Calculated properties

When L12-ordered Fe3Pt (biaxial ε∥ = -1.2%, (110) plane) is calculated with MACE-MPA-0 (machine-learned potential) (remark: without LO-TO splitting), the maximum zone-center phonon frequency (no LO-TO splitting) is 222 cm⁻¹.

We ran r2SCAN meta-GGA on CeFeGe3 (I4mm) (ε_[001] = +2%, uniaxial) (remark: without LO-TO splitting) and found that its maximum zone-center phonon frequency (no LO-TO splitting) is 318 cm⁻¹.